Simulation summary

## P21/c HfO2 with 6.25% of the cations replaced by Mg, charge-balanced by O vacancies at 3.12% site concentration, clamped to the polar phase's (001) plane at -2% biaxial strain, in its own lowest orientation, one quasi-random Hf30Mg2O62 cell
r²SCAN+rVV10 results
mass density: 9.990 g cm⁻³
effective frequency of the polar lattice vibrations: 362 cm-1

## solid Zr(C11H19O4)2(NMe2)2 (C11H19O4 has SMILES CC(C)(C)OC(=O)C=C([O-])OC(C)(C)C), molecular crystal, space group P-1, 4 formula units per primitive cell, hypothetical packing copied from the Ti analogue
rev-vdW-DF2 results
ρ: 1.226 g cm⁻³

## Hf0.5Zr0.5O2 with the monoclinic P21/c structure and dual cation substitution by Sc (9.38%) and V (9.38%), stress-free, one quasi-random Hf13Zr13Sc3V3O64 cell
r²SCAN+rVV10 results
mass density: 7.286 g cm⁻³
effective frequency of the polar lattice vibrations: 325 cm-1

## solid ruthenium hexafluoroacetylacetonate, Ru(hfac)3, molecular crystal, space group P21/c, 4 formula units per primitive cell, hypothetical packing copied from the Cr analogue
rev-vdW-DF2 results
ρ: 2.222 g cm⁻³
lattice parameter along the unique axis: 12.946 Å

## solid Mo(C11H19N2)4 (C11H19N2 has SMILES CC(C)(C)c1cc(C(C)(C)C)[n-]n1), molecular crystal, space group C2/c, 2 formula units per primitive cell
rev-vdW-DF2 results
ρ: 1.192 g cm⁻³
lattice parameter along the unique axis: 11.409 Å

## P42/nmc tetragonal Hf0.5Zr0.5O2:(Ga,F), Ga on 3.12% of cation sites, F on 1.56% of anion sites, stress-free, one quasi-random Zr16Hf15GaO63F cell
r²SCAN+rVV10 results
mass density: 8.151 g cm⁻³
effective frequency of the polar lattice vibrations: 180 cm-1

## solid Al(C8H7F3NO2)3 (C8H7F3NO2 has SMILES Cc1nc(C=C([O-])C(F)(F)F)oc1C), molecular crystal, space group Pbca, 8 formula units per primitive cell
rev-vdW-DF2 results
ρ: 1.581 g cm⁻³
shortest of the three unit-cell edge lengths: 16.860 Å
second-shortest cell length: 17.547 Å
largest unit cell dimension: 18.328 Å

## tetragonal (P42/nmc) phase of HfO2 doped with Gd on 12.5% of cation sites, with 3.12% of the O sites vacant for charge compensation, clamped to the polar phase's (111) plane at 0% biaxial strain, in its own lowest orientation, one quasi-random Hf28Gd4O62 cell
r²SCAN+rVV10 results
remark: the tetragonal cell is distorted, and is tetragonal only on average
mass density: 10.194 g cm⁻³
effective frequency of the polar lattice vibrations: 220 cm-1

## P21/c Hf0.25Zr0.75O2 with 6.25% of the cations replaced by Ga, charge-balanced by O vacancies at 1.56% site concentration, stress-free, one quasi-random Zr23Hf7Ga2O63 cell
r²SCAN+rVV10 results
mass density: 6.716 g cm⁻³
effective frequency of the polar lattice vibrations: 345 cm-1

## solid Fe(C6H12NS2)3 (C6H12NS2 has SMILES CCN(C(=S)[S-])C(C)C), molecular crystal, space group P21/c, 4 formula units per primitive cell
rev-vdW-DF2 results
ρ: 1.429 g cm⁻³
lattice parameter along the unique axis: 10.083 Å

## non-crystalline Rh35Ta65, melt-quenched
DFT (PBEsol) results
remark: a learned potential made the glass
mass density: 15.4 g cm⁻³

## W [Im-3m, cubic], randomly placed Rh atoms on W sites, 3.0 per 100 lattice sites
DFT (PBEsol) results
ρ: 19.5 g cm⁻³
ΔV/V0 vs. the defect-free crystal with equal site count (uncertainty ≥ 0.5 percentage points): -0.3 %